At the Quantum ESPRESSO (PBE) level, 7 µm of 2H-GaN, doped to 1e16 cm⁻³ shows a breakdown voltage of 798 V, a log10 of the tunnelling current at breakdown of -1.85 A/cm², a field at which electrons ionise 10⁴ times per cm of 2.23 MV/cm and a holes' ionisation threshold of 2.93 eV.